First-principles data

| Compound | Symmetry | System | Method | Remark | Formation energy E$_f$ [eV] |
|---|---|---|---|---|---|
| Fe2P-type MnFeP | - | neutral P on the Fe site, 27-atom cell, from the pure elements | rMS-RPBEl | doubtful: it includes the strain energy of another functional's geometry | 3.71 |
| monoclinic PdAu$_3$Cu$_3$Sn$_5$ | Cm | neutral Cu-site vacancy (next to 1 Au, 1 Cu, 1 Pd and 5 Sn), 36-atom cell, from the pure elements | DFT-LDA | doubtful: it includes the strain energy of another functional's geometry | 0.42 |
| tetragonal Fe$_3$Co$_4$Pt | I4/mmm | neutral Co on the Pt site, 32-atom cell, from the pure elements | HSE06 hybrid DFT | doubtful: it includes the strain energy of another functional's geometry | -0.11 |
| Nb3V2CN4 | P3m1 | neutral Nb vacancy (site 3 of 3), 40-atom cell, from the pure elements | DFT-LDA | doubtful: it includes the strain energy of another functional's geometry | 4.48 |
| tetragonal Pd$_3$NiSe$_4$ | P4$_2$/m | neutral Ni-site vacancy, 32-atom cell, from the pure elements | r2SCAN meta-GGA | - | 1.81 |
| TaWS3Te | P1 | neutral W-on-S antisite (site 5 of 6), 24-atom cell, from the pure elements | PET-OMAD-S (machine-learned potential) | doubtful: it includes the strain energy of another functional's geometry | 5.03 |
| cubic AuAgSb | F$\bar{4}$3m | neutral C interstitial, 24-atom cell, from the pure elements | r2SCAN meta-GGA | - | 5.35 |
| tetragonal Zr$_4$FeCo | I422 | neutral Fe-site vacancy, 24-atom cell, from the pure elements | BEEF-vdW | doubtful: it includes the strain energy of another functional's geometry | 1.56 |
| tetragonal Pd$_5$AuCu$_2$ | I4/mmm | neutral N interstitial, 32-atom cell, from the pure elements | vdW-DF2 | doubtful: it includes the strain energy of another functional's geometry | 3.23 |
| tetragonal TaW$_2$Mo$_3$ | P4/mmm | neutral W on the Ta site, 24-atom cell, from the pure elements | SG4 | doubtful: it includes the strain energy of another functional's geometry | 0.51 |
| PbO | I4/m | neutral Pb interstitial, 24-atom cell, Pb-rich | r2SCAN meta-GGA | doubtful: it includes the strain energy of another functional's geometry | 2.11 |
| monoclinic CaLa$_2$Cu$_2$Al$_7$ | C2/m | neutral Ca on the La site, 36-atom cell, from the pure elements | AM05 | doubtful: it includes the strain energy of another functional's geometry | 0.45 |
| MgHg4Te5 | Cm | neutral Mg interstitial, 30-atom cell, from the pure elements | r2SCAN meta-GGA | doubtful | 0.44 |
| rhombohedral LaTiO$_3$ | R$\bar{3}$c | neutral O interstitial, 30-atom cell, from the pure elements | r2SCAN meta-GGA | - | -2.74 |
| NbW2Mo3 | Cmmm | neutral Mo-on-W antisite, 36-atom cell, from the pure elements | TM | doubtful: it includes the strain energy of another functional's geometry | -0.01 |
| orthorhombic TaWS$_4$ | Pmmn | neutral Ta on the W site, 24-atom cell, from the pure elements | HSE06+D3(BJ) | doubtful: it includes the strain energy of another functional's geometry | -0.94 |